Relaxed structures from a DFT study of a free-standing 1.3 nm thick (110) film of Al3Sc (Pm-3m); 9 atomic layers, both faces Al-terminated, with 4.2 F atoms/nm² adsorbed in an ordered layer on the top face

They can include metastable forms, forms that only their symmetry keeps from distorting, and reference structures, such as a clean host or a free molecule. Many lattices were held, and may come from another functional.

A film (14 Al, 1 F and 4 Sc atoms), relaxed in PBEsol:
19
Lattice="4.0866 0 0 0 5.7793 0 0 0 26.6" pbc="T T F"
Al 1.936 1.329 7.53
Al 1.936 4.286 7.527
Al 3.979 5.696 8.684
Sc 3.978 2.806 8.928
Al 1.933 1.348 10.33
Al 1.933 4.263 10.327
Al 3.975 2.8 11.778
Sc 3.974 5.691 11.767
Al 1.929 1.346 13.234
Al 1.929 4.251 13.224
Sc 3.971 2.794 14.694
Al 3.97 5.686 14.662
Al 1.927 1.37 16.133
Al 1.926 4.249 16.088
Sc 3.971 5.684 17.494
Al 3.968 2.769 17.801
Al 1.924 4.246 18.824
Al 1.926 1.331 19.128
F 1.942 1.72 20.765

A film (14 Al, 1 F and 4 Sc atoms), relaxed in PBEsol:
19
Lattice="4.0866 0 0 0 5.7793 0 0 0 26.6" pbc="T T F"
Al 1.967 1.411 7.549
Al 1.967 4.378 7.549
Al 4.01 0.005 8.715
Sc 4.01 2.895 8.957
Al 1.967 1.433 10.351
Al 1.967 4.356 10.351
Sc 4.01 0.005 11.797
Al 4.01 2.895 11.8
Al 1.967 1.44 13.261
Al 1.967 4.349 13.261
Al 4.01 0.005 14.705
Sc 4.01 2.895 14.716
Al 1.967 1.458 16.15
Al 1.967 4.331 16.15
Sc 4.01 0.005 17.572
Al 4.01 2.895 17.688
Al 1.967 1.449 19.003
Al 1.967 4.34 19.003
F 1.967 2.895 20.233

A film (14 Al, 1 F and 4 Sc atoms), relaxed in r2SCAN:
19
Lattice="4.0866 0 0 0 5.7793 0 0 0 26.6" pbc="T T F"
Al 1.967 1.396 7.547
Al 1.967 4.393 7.547
Al 4.01 0.005 8.708
Sc 4.01 2.895 8.948
Al 1.967 1.436 10.35
Al 1.967 4.354 10.35
Sc 4.01 0.005 11.795
Al 4.01 2.895 11.8
Al 1.967 1.44 13.26
Al 1.967 4.349 13.26
Al 4.01 0.005 14.704
Sc 4.01 2.895 14.72
Al 1.967 1.456 16.157
Al 1.967 4.333 16.157
Sc 4.01 0.005 17.585
Al 4.01 2.895 17.683
Al 1.967 1.459 19.01
Al 1.967 4.33 19.01
F 1.967 2.895 20.222

A film (14 Al, 1 F and 4 Sc atoms), relaxed in PBEsol:
19
Lattice="4.0866 0 0 0 5.7793 0 0 0 26.6" pbc="T T F"
Al 1.927 1.368 7.52
Al 1.927 4.325 7.517
Al 3.971 5.736 8.674
Sc 3.971 2.846 8.919
Al 1.927 1.39 10.32
Al 1.927 4.305 10.316
Al 3.971 2.845 11.767
Sc 3.971 5.735 11.756
Al 1.927 1.393 13.222
Al 1.927 4.298 13.213
Al 3.971 5.736 14.649
Sc 3.971 2.844 14.682
Al 1.927 1.422 16.12
Al 1.927 4.3 16.077
Sc 3.971 5.737 17.481
Al 3.971 2.823 17.781
Al 1.927 4.301 18.815
Al 1.927 1.384 19.108
F 1.927 1.84 20.731

A film (14 Al, 1 F and 4 Sc atoms), relaxed in r2SCAN:
19
Lattice="4.0866 0 0 0 5.7793 0 0 0 26.6" pbc="T T F"
Al 1.927 1.35 7.49
Al 1.927 4.34 7.487
Al 3.971 5.735 8.653
Sc 3.971 2.845 8.893
Al 1.927 1.387 10.298
Al 1.927 4.306 10.295
Sc 3.971 5.736 11.75
Al 3.971 2.844 11.754
Al 1.927 1.396 13.217
Al 1.927 4.299 13.21
Sc 3.971 2.848 14.684
Al 3.971 5.739 14.651
Al 1.927 1.425 16.121
Al 1.927 4.311 16.087
Sc 3.971 5.752 17.498
Al 3.971 2.84 17.813
Al 1.927 4.312 18.824
Al 1.927 1.413 19.153
F 1.927 1.751 20.79
